| compound | symmetry | system | method | result |
|---|---|---|---|---|
| rhombohedral bismuth ferrite | - | substitutional vanadium on the bismuth site, 1 in every 8 substituted | DD-RSH-CAM | computed energy gap between occupied and unoccupied states 3.731 eV; total spin moment per cell 2 μB; maximum local spin moment 4.335 μB |
| ordered Mg$_{0.5}$Zn$_{0.5}$S | P$\bar{4}$m2 | neutral zinc monovacancy, biaxially strained by +1.5% in the (001) plane, cell of 32 atoms | DFT (PBEsol) | avg. 1NN radial relaxation around the defect (+ outward, − inward) 0.056 Å; largest host-atom relaxation distance 0.103 Å |